First-principles data

CoMn2S3 (I-42d); r2SCAN+U+rVV10; density ρ: 3.51 g cm⁻³
LiMgHfNbO6 (R3, rhombohedral); r²SCAN; density ρ: 5.86 g cm⁻³; formation energy ΔE_cp relative to the most competing phases: 55 meV per atom; crystal binding energy relative to isolated atoms: 6.40 eV per atom
Ba2MnAlN3 (P-1); r²SCAN; density ρ: 5.61 g cm⁻³; formation energy ΔE_cp relative to the most competing phases: 103 meV per atom; crystal binding energy relative to isolated atoms: 4.52 eV per atom
SrCa4Si2 (Cm, monoclinic); r²SCAN; density ρ: 2.33 g cm⁻³; formation energy ΔE_cp relative to the most competing phases: 23 meV per atom; crystal binding energy relative to isolated atoms: 3.23 eV per atom; DOS at the Fermi level: 0.12 per eV per atom
BiSc2AlTe5 (P3m1); r2SCAN+rVV10; density ρ: 5.68 g cm⁻³; formation energy ΔE_cp relative to the most competing phases: 76 meV per atom; crystal binding energy relative to isolated atoms: 3.93 eV per atom; DOS at the Fermi level: 0.24 per eV per atom
GeSe3S (Pna21, orthorhombic); r2SCAN+rVV10; density ρ: 4.13 g cm⁻³; formation energy ΔE_cp relative to the most competing phases: 22 meV per atom; crystal binding energy relative to isolated atoms: 3.24 eV per atom
Ti2W3Pt (P4/mmm, tetragonal); r²SCAN; density ρ: 14.84 g cm⁻³; formation energy ΔE_cp relative to the most competing phases: 18 meV per atom; crystal binding energy relative to isolated atoms: 6.89 eV per atom; DOS at the Fermi level: 0.57 per eV per atom
Au2IrWSe6 (P21/m, monoclinic), no spin; r2SCAN+rVV10; density ρ: 8.87 g cm⁻³; crystal binding energy relative to isolated atoms: 4.24 eV per atom; DOS at the Fermi level: 0.171 per eV per atom
ScIn4N5 (Pm); r²SCAN; density ρ: 6.48 g cm⁻³; formation energy ΔE_cp relative to the most competing phases: 79 meV per atom; crystal binding energy relative to isolated atoms: 4.19 eV per atom; DOS at the Fermi level: 0.01 per eV per atom
GeS4 (Fdd2, orthorhombic); r2SCAN+rVV10; density ρ: 2.39 g cm⁻³; formation energy ΔE_cp relative to the most competing phases: 25 meV per atom; crystal binding energy relative to isolated atoms: 3.49 eV per atom
CaPd5C3 (P-3m1, trigonal); r²SCAN; density ρ: 7.47 g cm⁻³; formation energy ΔE_cp relative to the most competing phases: 233 meV per atom; crystal binding energy relative to isolated atoms: 5.07 eV per atom; DOS at the Fermi level: 0.64 per eV per atom
In3B4 (C2/m, monoclinic); PBEsol; density ρ: 5.77 g cm⁻³; DOS at the Fermi level: 0.15 per eV per atom
FeCoAu2 (P4/nmm, tetragonal); r²SCAN; density ρ: 14.56 g cm⁻³; formation energy ΔE_cp relative to the most competing phases: 21 meV per atom; crystal binding energy relative to isolated atoms: 4.15 eV per atom; DOS at the Fermi level: 0.31 per eV per atom
silica (C2/m, monoclinic); r2SCAN+U+rVV10; density ρ: 2.42 g cm⁻³ [lab value: SiO2 (amorphous, fused quartz): density 2200 kg/m³ (298 K)]
Si2Se3 (P-3, trigonal); r2SCAN+rVV10; density ρ: 3.34 g cm⁻³; formation energy ΔE_cp relative to the most competing phases: 15 meV per atom; crystal binding energy relative to isolated atoms: 3.99 eV per atom
Mn2InCrS6 (C2/c, monoclinic); r2SCAN+rVV10; density ρ: 3.92 g cm⁻³; crystal binding energy relative to isolated atoms: 4.06 eV per atom; DOS at the Fermi level: 0.249 per eV per atom